1. KScTe2 (space group P63/mmc): DFT-PBEsol (remark: doubtful) mean clamped-ion dielectric constant 8.682, static refractive index n(0) averaged over directions 2.946
2. In2Al3GaP6 (space group P1): DFT-PBEsol mean clamped-ion dielectric constant 9.529, static refractive index n(0) averaged over directions 3.087
3. CdMgZnS3 (space group Cc): DFT-PBEsol mean clamped-ion dielectric constant 5.412, static refractive index n(0) averaged over directions 2.326
4. Rb2SnBrI3 (space group Immm), in the unit cell of Cs2SnBrI3: DFT-PBEsol (remark: doubtful) mean clamped-ion dielectric constant 5.663, static refractive index n(0) averaged over directions 2.380